Simulation summary

1. ZrPd2Al5, (100) film, about 10 Å thick (on the ordered crystal's own axes), with In for the outermost Al: WC work function 4.1 eV
2. BeFeSi (I4mm): LDA calculated band gap 0.2 eV
3. monoclinic hafnium zirconium tin sulfide (Hf2ZrSnS8) (#6), atomically thin sheet, 2 layers: rev-vdW-DF2 calculated smallest direct gap 1.318 eV
4. monoclinic Zr2Sn2S7Se (#6): PET-MAD-S 1.6+D3(BJ) (machine-learned potential) shear modulus (Hill average) 20.17 GPa, Young's modulus (Hill average) 50.53 GPa, Poisson's ratio (Hill average) 0.253